First-principles data

Task: estimate the SOGGA11 result for Sc6AsPS4 in C2/m.
Answer: calculated VBM–CBM gap 0.00 eV

Task: estimate the r2SCAN+D3(BJ)-ATM result for BaSrPBr in R3m, rhombohedral.
Answer: calculated VBM–CBM gap 1.68 eV

Task: estimate the GGA-PBEsol result for ordered In0.5Al1.5BP3 in P3m1, trigonal.
Answer: arithmetic mean of the Voigt and Reuss shear moduli 45.56 GPa, polycrystalline Young's modulus (Hill) 117.3 GPa, elastic stiffness coefficient c11 141.3 GPa, elastic stiffness coefficient c12 60.23 GPa, elastic stiffness coefficient c13 49.75 GPa and elastic stiffness coefficient c33 245.3 GPa

Task: estimate the GGA-PBEsol result for InAuSn in I4/mmm, tetragonal.
Answer: formation enthalpy -0.10 eV/atom